First-principles data

- Cu on the Ru site at the Σ3 (112)[1-10] symmetric tilt grain boundary of CsCl-type RuAl, 1.15 at/nm² of solute: DFT (PBEsol) (remark: not checked against measurements) segregation energy at the most favorable site relative to the corresponding bulk RuAl site, negative if segregating -0.15 eV